Calculated properties

| Crystal | Space group | Functional | Average volume per atom [Å³ per atom] |
|---|---|---|---|
| orthorhombic ordered Zr₀.₇₅Hf₀.₂₅O₂ | Pmmm | PBEsol | 11 |